Computed values

transition-state theory on HSE06-D3(BJ)//r2SCAN+rVV10 predicts that the reaction [C4H10O3P]* + Ru(PhEt)(Et-chd) → [C4H10O3P]Ru(PhEt)* + Et-chd (Ru(PhEt)(Et-chd) = (1-ethyl-1,4-cyclohexadiene)(ethylbenzene)ruthenium) at a full inhibitor layer of butylphosphonic acid (bound by BuPO3H2 + OH* → PC4H10O3* + H2O; 0.7 per nm²) on methylated amorphous SiO₂ as a model for SiOCH, with 2.8 Si–CH₃ nm⁻² and 1.4 OH nm⁻² (1.45 nm² periodic slab, gas held at 10 Pa) (remark: not checked against measurements; from a constrained structure, not a true saddle; one patch of a glass that a learned potential made; the constraint may raise the top; the products lie above the transition state; the slab may have a lower form; with estimated vibrations) has a decadic logarithm of the rate coefficient in s⁻¹ for reaction out of the adsorbed state at 250 °C of -15.1. transition-state theory on HSE06-D3(BJ)//r2SCAN+rVV10 gives the reaction [C2H3O2]* + Ti(NMe2)4 → NMe2* + [C2H3O2]Ti(NMe2)3 (Ti(NMe2)4 = tetrakis(dimethylamido)titanium) at a full inhibitor layer of acetic acid (bound by AcOH + NH2* → C2H3O2* + NH3; 4.3 per nm²) on a-Si₃N₄ slab terminated by NH₂ (4.3 nm⁻²) and NH (4.3 nm⁻²) (1.16 nm² periodic slab, gas held at 10 Pa) (remark: not checked against measurements; its edge-sharing tetrahedra may be unusually reactive; one patch of a glass that a learned potential made; the slab has a lower form; with estimated vibrations) a decadic logarithm of the rate coefficient in s⁻¹ for reaction out of the adsorbed state at 250 °C of -19.0. transition-state theory on ωB97M-V//r2SCAN+rVV10 predicts that the reaction N-H* + Mo(MeCp)(CO)2(NO) → N-Mo(CO)2(NO)* + MeCpH (Mo(MeCp)(CO)2(NO) = dicarbonyl(methylcyclopentadienyl)(nitrosyl)molybdenum) on AlN(0001), with NH2 on three in four of the top Al atoms and NH3 on the rest (1.00 nm² cell, gas at 10 Pa) (remark: r2SCAN+rVV10 missed its lab check on sticking probabilities; a higher saddle may lie on the way; the polar slab has an unscreened field; with estimated vibrations) has a decadic logarithm of the rate coefficient in s⁻¹ for reaction out of the adsorbed state at 250 °C of -18.6. transition-state theory on HSE06-D3(BJ)//r2SCAN+rVV10 gives the reaction [C5H7O2]* + HfI4 → I* + [C5H7O2]HfI3* at a full inhibitor layer of acetylacetone (enol) (bound by Hacac + OH* → C5H7O2* + H2O; 3.3 per nm²), less one molecule per cell, on amorphous HfO₂ with 6.7 OH/nm² (1.19 nm² periodic slab, gas held at 10 Pa) (remark: not checked against measurements; from a constrained structure, not a true saddle; one patch of a glass that a learned potential made; the constraint may raise the top; with estimated vibrations) a decadic logarithm of the rate coefficient in s⁻¹ for reaction out of the adsorbed state at 250 °C of -10.5. transition-state theory on rev-vdW-DF2//r2SCAN+rVV10 gives the reaction O-[C3H9Si]* + MoO2Cl2 → O-MoOCl2(O[C3H9Si])* at a full inhibitor layer of (diethylamino)trimethylsilane (bound by SiMe3(NEt2) + H* → SiC3H9* + C4H11N; 2.7 per nm²) on amorphous Al₂O₃ with 7.2 OH/nm² (1.11 nm² periodic slab, gas held at 10 Pa) (remark: not checked against measurements; one patch of a glass that a learned potential made; the slab has a lower form; with estimated vibrations) a decadic logarithm of the rate coefficient in s⁻¹ for reaction out of the adsorbed state at 400 °C of 3.1. transition-state theory on HSE06-D3(BJ)//r2SCAN+rVV10 gives the reaction Si-H* + BCl3 → Si-BCl2* + HCl on hydrogen-terminated silicon (110) surface with one H atom on each topmost Si (1.25 nm² periodic slab, gas held at 10 Pa) (remark: r2SCAN+rVV10 missed its lab check on sticking probabilities; with estimated vibrations) a decadic logarithm of the rate coefficient in s⁻¹ for reaction out of the adsorbed state at 250 °C of -6.4. transition-state theory on HSE06-D3(BJ)//r2SCAN+rVV10 predicts that the reaction Hf(NMe2)4 → Hf(NMe2)3* + NMe2* (Hf(NMe2)4 = tetrakis(dimethylamido)hafnium) on model native oxide of Mo: a-MoO₃, 4.1 OH nm⁻² (1.46 nm² periodic slab, gas held at 10 Pa) (remark: r2SCAN+rVV10 missed its lab check on sticking probabilities; an electron probably moves on adsorption; from a constrained structure, not a true saddle; one patch of a glass that a learned potential made; with estimated vibrations) has a decadic logarithm of the rate coefficient in s⁻¹ for reaction out of the adsorbed state at 250 °C of -0.4. transition-state theory on rev-vdW-DF2//r2SCAN+rVV10 predicts that the reaction [C2F3O2]* + Hf(NMe2)4 → NMe2* + [C2F3O2]Hf(NMe2)3* (Hf(NMe2)4 = tetrakis(dimethylamido)hafnium) at a full inhibitor layer of CF3COOH (bound by CF3COOH → C2O2F3* + ½ H2; 6.3 per nm²), less one molecule per cell, on bare Ru(0001) (1.57 nm² cell, gas at 10 Pa) (remark: not checked against measurements; from a constrained structure, not a true saddle; the adsorbed precursor is ionized, so this holds only at about one per cell; with estimated vibrations) has a decadic logarithm of the rate coefficient in s⁻¹ for reaction out of the adsorbed state at 250 °C of -9.2. transition-state theory on rev-vdW-DF2//r2SCAN+rVV10 predicts that the reaction Mo(PhEt)2 → Mo(PhEt)* + PhEt* (Mo(PhEt)2 = bis(ethylbenzene)molybdenum) at a full inhibitor layer of butanal (bound by butanal → C4H7O* + ½ H2; 5.6 per nm²), less one molecule per cell, on clean TiN(100) surface (1.78 nm² periodic slab, gas held at 10 Pa) (remark: not checked against measurements; from a constrained structure, not a true saddle; with estimated vibrations) has a decadic logarithm of the rate coefficient in s⁻¹ for reaction out of the adsorbed state at 250 °C of -68.3. transition-state theory on rev-vdW-DF2//r2SCAN+rVV10 gives the reaction O-H* + Ru(dmbd)(CO)3 → O-Ru(CO)3(dmbd·H)* (Ru(dmbd)(CO)3 = tricarbonyl(2,3-dimethylbutadiene)ruthenium) on hydroxylated ZrO₂(-111) in the monoclinic phase, with 4.5 bridging OH/nm² (1.33 nm² periodic slab, gas held at 10 Pa) (remark: this method missed its lab check on sticking probabilities; a higher saddle may lie on the way; a lower path may exist; with estimated vibrations) a decadic logarithm of the rate coefficient in s⁻¹ for reaction out of the adsorbed state at 250 °C of -3.9. transition-state theory on optB88-vdW//r2SCAN+rVV10 gives the reaction Ru(tmm)(CO)3 → Ru(tmm)(CO)2* + CO* (Ru(tmm)(CO)3 = tricarbonyl(trimethylenemethane)ruthenium) at a full inhibitor layer of ethanol (bound by EtOH → C2H5O* + ½ H2; 4.2 per nm²) on clean Pt(111) (1.67 nm² periodic slab, gas held at 10 Pa) (remark: not checked against measurements; from a constrained structure, not a true saddle; the reference layer relaxed to a lower form; the top may be a constrained point on the way into the layer; with estimated vibrations) a decadic logarithm of the rate coefficient in s⁻¹ for reaction out of the adsorbed state at 250 °C of -12.4. transition-state theory on HSE06-D3(BJ)//r2SCAN+rVV10 predicts that the reaction O-H* + Ru(EtCp)(dmpd) → O-Ru(dmpd)* + EtCpH (Ru(EtCp)(dmpd) = (2,4-dimethylpentadienyl)(ethylcyclopentadienyl)ruthenium) on amorphous TiO₂ with 4.1 OH/nm² (1.46 nm² periodic slab, gas held at 10 Pa) (remark: r2SCAN+rVV10 missed its lab check on sticking probabilities; one patch of a glass that a learned potential made; with estimated vibrations) has a decadic logarithm of the rate coefficient in s⁻¹ for reaction out of the adsorbed state at 250 °C of -6.1. transition-state theory on optB88-vdW//r2SCAN+rVV10 predicts that the reaction [C5H13O2Si]* + Mo(NtBu)2(NMe2)2 → NMe2* + [C5H13O2Si]Mo(NtBu)2(NMe2)* (Mo(NtBu)2(NMe2)2 = bis(tert-butylimido)bis(dimethylamido)molybdenum) at a full inhibitor layer of trimethoxy(propyl)silane (bound by Si(nPr)(OMe)3 → SiC5H13O2* + CH2O* + ½ H2; 2.0 per nm²) on clean Mo(110) (1.54 nm² periodic slab, gas held at 10 Pa) (remark: not checked against measurements; from a constrained structure, not a true saddle; with estimated vibrations) has a decadic logarithm of the rate coefficient in s⁻¹ for reaction out of the adsorbed state at 250 °C of -18.6. transition-state theory on rev-vdW-DF2//r2SCAN+rVV10 gives the reaction Mo(NtBu)2(NMe2)2 → Mo(NtBu)(NMe2)2* + NtBu* (Mo(NtBu)2(NMe2)2 = bis(tert-butylimido)bis(dimethylamido)molybdenum) at a full inhibitor layer of 3-hexyne (bound by hexyne → C6H9* + ½ H2; 3.4 per nm²) on clean W(110) (1.48 nm² periodic slab, gas held at 10 Pa) (remark: not checked against measurements; from a constrained structure, not a true saddle; its electronic state is in doubt; with estimated vibrations) a decadic logarithm of the rate coefficient in s⁻¹ for reaction out of the adsorbed state at 250 °C of -63.6. transition-state theory on optB88-vdW//r2SCAN+rVV10 predicts that the reaction O-H* + SiMe3(NMe2) → O-SiMe3* + HNMe2 (SiMe3(NMe2) = (dimethylamino)trimethylsilane) on OH/H₂O-terminated GaN(0001), with OH on 3/4 and H₂O on 1/4 of the topmost Ga atoms (1.05 nm² periodic slab, gas held at 10 Pa) (remark: r2SCAN+rVV10 missed its lab check on sticking probabilities; the polar slab has an unscreened field; the saddle may be that of another motion; the slab has a lower form; with estimated vibrations) has a decadic logarithm of the rate coefficient in s⁻¹ for reaction out of the adsorbed state at 250 °C of -5.0. transition-state theory on rev-vdW-DF2//r2SCAN+rVV10 predicts that the reaction Hf(NMe2)4 → Hf(NMe2)3* + NMe2* (Hf(NMe2)4 = tetrakis(dimethylamido)hafnium) at a full inhibitor layer of hexafluoroacetylacetone (enol) (bound by Hhfac → C5HO2F6* + ½ H2; 2.7 per nm²) on bare Cu(111) (1.48 nm² cell, gas at 10 Pa) (remark: not checked against measurements; from a constrained structure, not a true saddle; the inhibitors move aside, over an unknown barrier; with estimated vibrations) has a decadic logarithm of the rate coefficient in s⁻¹ for reaction out of the adsorbed state at 250 °C of -11.2.